C16 Zr₂Ni, Au(Ni), substituted fraction x = 1/8 by DFT-PBEsol -> electronic DOS in a window of about ±0.4 eV centered on the Fermi energy 1.206 states/eV per atom
(010)-oriented PtPdSe₄ surface in P2₁/c, monoclinic, film 8.9 angstroms in thickness by DFT-PBEsol -> specific surface energy 0.59 J/m^2
(110)-oriented indium antimonide-I surface, film 9.3 angstroms in thickness by DFT (LDA) -> IP 4.79 eV [expt.: ionisation energy 4.77 eV (single crystal, (110) face, photoelectric threshold)]
ordered MoSe₁.₄Te₀.₆ in Cm, monoclinic by PET-OMAD-S+D3(BJ) (machine-learned potential) -> formation energy from the elements -0.55 eV/atom
TiSiC₂ in P3m1, trigonal, As(C) (site 6 of 6), substituted fraction x = 1/24 by DFT (LDA) (remark: doubtful: it includes the strain energy of another functional's geometry) -> substitution energy E_sub 1.87 eV
diamond cubic silicon in Fd3̄m, cubic, V(Si)⁰, 32 atoms per supercell by DFT-PBE -> average outward displacement of the defect's nearest neighbors -0.107 Å, displacement d_max of the most displaced host atom 0.107 Å
(101̄0)-oriented wurtzite copper(I) chloride surface, film 13.3 angstroms in thickness by DFT-PBEsol (remark: doubtful: it includes the strain energy of another functional's geometry) -> specific surface energy -0.09 J/m^2
ordered WS₁.₂₅Te₀.₇₅ in Cm, monoclinic, vanadium dopant on a W site (next to 5 S and 1 Te), substituted fraction x = 1/8 by PBE+D3(BJ) -> lattice parameter a 26.18 Å, cell length b 3.279 Å, cell parameter along the c axis 5.633 Å, average distance from the impurity site to the 6 nearest atoms 2.422 Å, volume change per atom -0.940 %
Sr₂CaF₆ in P3̄m1, trigonal by DFT (LDA) -> calculated electronic band gap 6.84 eV
ordered In₀.₂₅Ga₀.₇₅Sb in P4̄3m, cubic, Sb(Ga)⁰, 32-site supercell, all Δμ = 0 relative to the elemental phases by DFT-PBEsol -> energy of formation 1.57 eV
MgZn3O4 in Amm2 by rigid-ion Morse (force field) -> cell volume per atom 12.3 Å3/atom
Li₃NbS₄ in P4̄3m, cubic, As(S), dopant: As, 12.5% by DFT-PBEsol -> net spin magnetic moment per cell 1 Bohr magnetons, largest local spin magnetic moment μ_spin 0.291 Bohr magnetons